First-principles data

hydroxylated α-cristobalite SiO2(101) with 4.9 single silanols per nm², reaction O-V(NEtMe)3* → O-VH(NEtMe)2* + MeN=CHMe (β-hydride elimination; following O-H* + V(NEtMe)4 → O-V(NEtMe)3* + HNEtMe; the grafted V is bonded to one O of the surface), surface cell area 1.63 nm² by RPBE//r2SCAN+rVV10 (remark: not checked against measurements) => activation energy 1.92 eV, reverse barrier from the adsorbed products 0.83 eV, ΔE‡_overall, largest rise from any state to a subsequent one, desorption step included 1.92 eV
4H-SiC (P63mc), O on C's site next to interstitial H, 4H polytype, charge -1, on the C site with 4 Si at 1.89 Å by r²SCAN => Si Bader charge (one atom, 2.7 Å from the defect center) 2.72 e, C Bader charge (one atom, 2.9 Å from the defect center) -2.71 e, C Bader charge (one atom, 3.0 Å from the defect center) -2.73 e, Si Bader charge (one atom, 3.0 Å from the defect center) 2.72 e, C Bader charge (one atom, 3.1 Å from the defect center) -2.76 e, C Bader charge (one atom, 3.4 Å from the defect center) -2.71 e
carbon (Fd-3m, cubic), Fe at a substitutional site, charge +1, spin 1/2, about D2d symmetry, nucleus: C with 4 C at 1.54 to 1.55 Å, 2.96 Å from the atom with the most spin, mean of 12 alike by r2SCAN on HSE06 geometries => N↑ − N↓ in the atom's Voronoi cell -0.001 electrons
third transition state in the aqueous cleavage of the Ge-Ge bond of Ge(GeH3)2(OH)-GeH3 (a cluster model of germanium) by NH2O⁻, 3 further explicit waters, etchant at 1 mol/L, associative path; at this point: H transfer by B3LYP-D4/C-PCM => Ge–Ge distance to the leaving group 4.183 Å, magnitude of the imaginary wavenumber 1368 cm-1
gas-phase dissociation MoCl3(NMe2) → MoCl2(NMe2) + Cl by CCSD(T)//ωB97X-D3(BJ) (remark: not checked against measurements) => 0 K bond dissociation energy 3.39 eV
Ru(0001) B step with a triangular microfacet, Ta at every third edge position and a single Ru adatom at it by transition-state theory on PBEsol (remark: the same calculation in r2SCAN+rVV10 missed its lab check on barriers; the added element's arrangement is assumed; the prefactor is assumed, and may be tenfold off) => frequency per pathway of exchange descent at the step edge at 25 °C 700 s⁻¹, frequency per pathway of exchange descent at the step edge at 100 °C 63000 s⁻¹, frequency per pathway of exchange descent at the step edge at 250 °C 1.1e+07 s⁻¹, frequency per pathway of exchange descent at the step edge at 400 °C 1.8e+08 s⁻¹
initially clean Ge(100)-p(2×2) (asymmetric dimers) with 3.1 HCl/nm² added, recoil ejection of GeCl from the surface, 1.28 nm² cell, 0 K, initial velocity along the outward normal given to the whole GeCl unit, which is anchored by 3 Ge-Ge bonds and whose Ge sits 2.03 Å below the top atom by r2SCAN molecular dynamics (remark: not checked against measurements) => estimated final outward KE of escaped GeCl following a recoil of 6.964 eV 0.38 eV, estimated final outward KE of escaped GeCl following a recoil of 7.439 eV 0.88 eV
tantalum mononitride (P-62m, hexagonal), interstitial Mo atom by RPBE on r2SCAN geometries (remark: not checked against measurements; may not be converged with the cell's size) => dissolution energy of Mo, referenced to bulk Mo 9.00 eV